Computed values

monoclinic calcium aluminum nitride (Ca₃Al₂N₄) (P2₁/c), (001) face, N-terminated, with Ca beneath, from the bulk band edges / DFT-r2SCAN / conduction band minimum below the vacuum level 0.65 eV
polar orthorhombic HfO₂ (Pca2₁), La_Hf–Sc_Hf center / DFT-r2SCAN (remark: the host may rearrange around La_Hf–Sc_Hf(+2); the host may rearrange around La_Hf–Sc_Hf(+1)) / ε(2+/+) − E_v -0.17 eV
rhombohedral La₂Zn₁₇ intermetallic (R3̄m), (112̄0) face, terminated by a half layer of Zn, with Zn beneath / DFT-r2SCAN / workfunction 4.26 eV
monoclinic Gd₃CoNi intermetallic (C2/m), (100) face, Ni-terminated, with Gd beneath / DFT-r2SCAN / vertical relaxation of surface nickel (negative towards the centre of the slab) -0.21 Å
tetragonal copper gallium sulfide (CuGa₂S₄) (P4̄2m), (111) face, CuGa₂-terminated, with 3 S beneath / DFT-r2SCAN / workfunction 5.04 eV
chalcopyrite CuInTe₂, Te_In / r²SCAN+rVV10 with HSE06 band edges / ε(+/0) − E_v 0.33 eV / E_c − ε(+/0) 0.70 eV / ε(0/-) − E_v 0.63 eV / E_c − ε(0/-) 0.39 eV
orthorhombic cadmium beryllium selenide (CdBe₂Se₃) (Fdd2), Al_Be, site 8a at 0 0 0.5 / DD-RSH-CAM (remark: further charges may be stable) / ε(+/-) − E_v 3.27 eV / E_c − ε(+/-) 0.58 eV
Sr2YGaTe5 (Cmc21), (100) surface, ending in Sr2YGaTe5 over Sr2YGaTe5, from the bulk band edges / r²SCAN+rVV10 / conduction band minimum below the vacuum level 4.06 eV
monoclinic cesium iodide (CsI₄) (P2₁/c), (001) face, CsI-terminated, with I beneath, from the bulk band edges / DFT-HSE06 / E_vac − E_VBM 5.84 eV
WSeS (P-6m2), interstitial H, in the growth that favours it most / r²SCAN+rVV10 with HSE06 band edges / formation energy in the +1 charge state with the Fermi level at the valence band maximum 0.79 eV / formation energy in the 0 charge state with the Fermi level at the valence band maximum 1.91 eV / formation energy in the -1 charge state with the Fermi level at the valence band maximum 3.83 eV
monoclinic Ag₂PO₃F (C2/c), v_Ag, site 4a at 0 0 0 / r²SCAN with HSE06 band edges (remark: further charges may be stable) / ZPL (e⁻ capture at q = 0) 1.40 eV / reorganization energy for electron capture by the q = 0 defect 0.80 eV / mean phonon energy ħω for electron capture at q = 0 55 meV / classical energy barrier to non-radiative electron capture by the defect in charge state 0 0.11 eV / photoluminescence peak energy for radiative recombination of a conduction-band electron with the defect in charge state 0 0.60 eV / emission linewidth at room temperature for electron capture by the 0 charge state 0.56 eV
monoclinic PdSeO₃ (P2₁/m), hole trapped by its own lattice distortion / r²SCAN+rVV10 (remark: no self-trapped carrier was found) / energy gain upon self-trapping 0.00 eV
monoclinic InTeI(201̄) surface (P2₁/c), I-terminated, with Te and In beneath / r²SCAN+rVV10 / occupied surface-state energy relative to the VBM 0.30 eV / mean in-plane tensile surface stress 0.0 N/m
tetragonal silver beryllium tin selenide (Ag₂BeSnSe₄) (I4̄2m), v_Be, in the growth that favours it most / r²SCAN+rVV10 with HSE06 band edges / E_form (E_F at midgap) 0.78 eV
TiPo (P63/mmc), (0001) surface, ending in half a plane of Po over Ti / DFT-r2SCAN / vertical relaxation of surface polonium (negative towards the centre of the slab) -0.43 Å
monoclinic strontium gallium oxide (Sr₅Ga₆O₁₄) (P2₁/c), Mg_Ga, site 4e at 0.27 0.09 0.75 / DFT-HSE06 / ε(0/-) − E_v 0.79 eV / E_c − ε(0/-) 3.97 eV
CaAuAl (Pnma), (100) surface, ending in Ca over Al / DFT-r2SCAN / workfunction 2.66 eV
diamond cubic Si (Fd-3m), P on Si's site next to Zn on Si's site / DFT-HSE06 / ε(0/-) − E_v 0.32 eV / E_c − ε(0/-) 0.82 eV
4H-SiC(112̄0) surface, SiC-terminated, with SiC beneath / DFT-r2SCAN / specific surface energy 3.03 J/m2; vs expt.: SiC (phase not stated): mean surface energy = 2.8 J/m² (ceramic)
CaAl12Si4O27 (P-3), (11-22) surface, ending in O (out of 3 O) over half a plane of O, 2 O (out of 3 O) and O, from the bulk band edges / DFT-HSE06 / E_vac − E_VBM 8.94 eV
diamond-cubic Ge, diffusion of interstitial Br, q=+1 / DFT-HSE06 (remark: not checked against measurements) / energy barrier for migration in three dimensions 1.79 eV
tetragonal MgSb₂O₄ (P4₂/mbc), Mgᵢ / r²SCAN with HSE06 band edges (remark: further charges may be stable) / ε(2+/+) − E_v 1.95 eV / E_c − ε(2+/+) 1.47 eV
Cu2ZnSiTe2S2 (C2), Si vacancy, in the growth that favours it most / r²SCAN with HSE06 band edges / E_form (E_F at midgap) 2.32 eV
orthorhombic barium terbium sulfide (BaTb₂S₄) (Pnma), Cl_S, site 4c at 0.48 0.25 0.28 / DFT-HSE06 (remark: 4f levels left out) / ε(+/0) − E_v 2.55 eV / E_c − ε(+/0) 0.03 eV